formula & system & method & remark & stable charge across the gap of Ge [e] \\
\hline
an O dangling bond (backed by one Ge) with added H near the interface of GeO2 on Ge(001) & 5.0 Å into the amorphous GeO2 from interface 2 & HSE06 & one site in one model; shallow levels aren't counted; a lower structure may be missing & 0.00 \\